Calculated properties

## amorphous In-Zn mixed oxide with a molar In-to-Zn ratio of 1:2, Zn atom (bonded to 4 O at 1.93 to 2.06 Å), pristine structure from quench run 3
r2SCAN results
remark: such values missed their lab check; a learned potential made the glass
quadrupole coupling C_Q of ⁶⁷Zn: -14.5 MHz
field-gradient asymmetry η: 0.69

## gaseous In(AsH3), name: (arsine)indium
binary-encounter-Bethe (BEB) theory on G0W0 levels//ωB97X-D3(BJ) results
remark: not checked against measurements
electron energy at the peak of the ionization cross section: 54 eV

## intermediate 2 of the SiF3-OSiH3 + HF2⁻ reaction in water (Si–O scission, cluster model of SiO2), 4 further explicit waters, etchant at 1 mol/L, associative path; at this point: adduct
B3LYP-D4/C-PCM results
Si-O distance (bond to the leaving group): 1.878 Å

## a shorted capacitor of tetragonal (P4mm) KNbO3 (001) between VN(001) electrodes, 17 cation planes thick, ending in KO, rock-salt VN strained to fit the film, started as one domain, polarity named as it started
HSE06 band edges on the r2SCAN+rVV10 line-up results
remark: this method missed its lab check; the film split into two opposed domains, so its polarization and field are only means; carriers spilled into the film in r2SCAN+rVV10, so barriers and fields reflect a pinned band edge, not the interface; rough, as the potential in the film isn't linear
electron barrier (interface that the polarization points away from): -0.29 eV
electron barrier (interface that the polarization points toward): -0.31 eV
hole barrier (interface that the polarization points away from): 3.16 eV
hole barrier (interface that the polarization points toward): 3.18 eV

## SiO2 on Si0.5Ge0.5(001) strained to Si, Si dangling bond (backed by two Si and one Ge, a model of the Pb1 centre) near the interface, 1.0 Å into the Si0.5Ge0.5 from interface 1, total charge 0, reaction: Si• + HCl → Si-Cl + H
HSE06 results
remark: one path at one site in one model; a route with other bond changes is lower; not checked against measurements
forward barrier: 1.68 eV
reverse barrier: 0.39 eV

## β-Ga2O3 (C2/m) with Ta on 2.5% of the Ga sites (9.5×10²⁰ cm⁻³), periodic array of neutral dopants, site beside 6 O, at the undoped r2SCAN lattice, site symmetry m, no spin-orbit coupling
LAK on r2SCAN geometries results
remark: not checked against measurements
mean energy of the minority-spin Ta d level in the conduction band (above the valence band edge): 5.47 eV
bottom of the minority-spin Ta d level in the conduction band (above the valence band edge): 5.22 eV
top of the minority-spin Ta d level in the conduction band (above the valence band edge): 5.79 eV
filling of the minority-spin Ta d level in the conduction band: 0.0 %
share on Ta of the minority-spin Ta d level in the conduction band: 64 %

## uncovered GaN (10-10) crystal face, etch step NF3(g) → 3 F (each on 1 Ga) + N (on 1 N), which frees N2, with the surface's Ga-N formed, and Ga-N and Ga-N parted (NF3 breaking its N-F bond), simulation cell of 0.99 nm²
r2SCAN+rVV10 results
remark: not checked against measurements
adsorption energy before reaction (negative if bound): -0.42 eV
reaction energy (from the separated reactants to the product): -8.16 eV

## ZnO, substitutional Cu on the Zn site neighboring substitutional S on the O site, charge +2, spin 1/2, about C1 symmetry, nucleus: O with 4 Zn at 1.94 to 1.99 Å, 5.43 Å from the atom with the most spin
HSE06 results
isotropic ¹⁷O hyperfine coupling a: -5.66 MHz
axial ¹⁷O hyperfine coupling b (A∥ = a + 2b): -1.83 MHz
quadrupole coupling eQVzz/h of ¹⁷O: -0.80 MHz
field-gradient asymmetry η: 0.37
net spin on the atom (in its Voronoi cell): 0.011 electrons
net s spin on the atom (in its PAW sphere): 0.001 electrons

## amorphous In-Zn mixed oxide with a molar In-to-Zn ratio of 5:1, O atom (neighbours In at 2.08 Å (which has 5 O), In at 2.12 Å (5 O), In at 2.15 Å (6 O); 3.88 Å from the defect) at an O vacancy (charge 0; the missing O was bonded to 3 In; nearest metals In at 1.6 Å, In at 1.7 Å, In at 2.0 Å and In at 3.8 Å)
r2SCAN ΔSCF results
remark: not checked against measurements; a learned potential made the glass
core-level O 1s binding-energy shift (relative to its element's mean in the defect-free film): -0.72 eV

## rhombohedral perovskite LaAlO3, substitutional vanadium on the Al site, net magnetization 0 μB (q = +2), 1 μB (q = +1)
HSE06 results
remark: the carrier changes its orbital on the way; from an extrapolated curve; such barriers missed their lab check, and real ones can be far lower
classical capture barrier from the configuration-coordinate curves (electron capture at charge +2): 2.32 eV

## an extra In atom in amorphous Mo2C, relaxed from the largest voids, mean over sites
r2SCAN results
remark: a learned potential made the glass
Bader charge of In (at rest): 0.13 e
Bader volume of In (at rest): 17.0 Å³
magnetic moment of In (at rest): 0 μB
distance from In to its nearest atom (at rest): 2.47 Å

## AlAs, substitutional Si on the Al site neighboring an Al-site vacancy, lowest-energy structure taken separately for each charge
HSE06 results
remark: not checked against measurements
change in formation energy at a hydrostatic volume change of -1.5% (charge -2, Fermi level at the valence band top): -126 meV
change in formation energy at a hydrostatic volume change of +1.5% (charge -2, Fermi level at the valence band top): 104 meV
change in formation energy at -2% biaxial strain in the (001) plane in the most favourable orientation (charge -2, Fermi level at the valence band top): -356 meV
change in formation energy at +2% biaxial strain in the (001) plane in the most favourable orientation (charge -2, Fermi level at the valence band top): -158 meV
change in formation energy at -1% strain under uniaxial stress along [110] in the most favourable orientation (charge -2, Fermi level at the valence band top): -170 meV
change in formation energy at +1% strain under uniaxial stress along [110] in the most favourable orientation (charge -2, Fermi level at the valence band top): -39 meV

## hydrolytic cleavage of the Si–N bond of SiF2-NH in the cyclic silicon nitride cluster SiF2NH(SiH2NH) by aqueous acid (H3O⁺), explicit solvation by 3 extra waters, 1 molar etchant, direct channel, not via an adduct
r2SCAN-D4/SMD//B3LYP-D4 results
remark: this method missed its lab check; rough, as its top isn't a saddle; ωB97M-V's Si-N barriers are far below those from measured etch rates
Gibbs energy barrier at 25 °C (largest rise from the reactants or any minimum reached first): 41.0 kJ/mol
log10 of the Eyring rate per bond in s⁻¹ (25 °C, 1 mol/L of etchant): 5.6

## wz-AlN:In,Gd with 8.33% In and 8.33% Gd as percentages of all cation sites, fully relaxed Al40In4Gd4N48 supercell, one special quasi-random structure
r2SCAN+rVV10 results
mean Bader charge of Al: 2.49 e
mean Bader charge of In: 1.55 e
mean Bader charge of Gd: 1.85 e
mean Bader charge of N: -2.36 e

## O_i near the m-HfO2(001)/a-SiO2 interface, 5.5 Å inside a-SiO2 from interface 1, coordinated by 1 O (q = +2) or 2 Si (q = -2)
HSE06 results
remark: one site in one model; its depth differs with its charge; this method missed its lab check
isotropic O-17 hyperfine coupling of the atom with the most spin (charge state -1): -46.4 MHz

## regular Si-Si bond with added H and F near the interface of Si4O5N2 on Si(001), 1.0 Å on the silicon side of interface no. 1
HSE06 results
remark: one site in one model; shallow levels aren't counted
stable charge with the Fermi level at the VBM of Si: 2 e
stable charge with the Fermi level at the CBM of Si: 0.00 e